Si in place of one Zr atom 4.3 Å below the Si-terminated ZrSi2(021) surface, axes c < a < b; BEEF-vdW on rescaled rev-vdW-DF2 geometries (remark: the same calculation in rev-vdW-DF2 missed its lab check on pure metals; reference state: metastable, as a structure with a displaced host atom lies lower); seg. energy (ref. like site at depth 4.6 Å, negative favors this site): 0.00 eV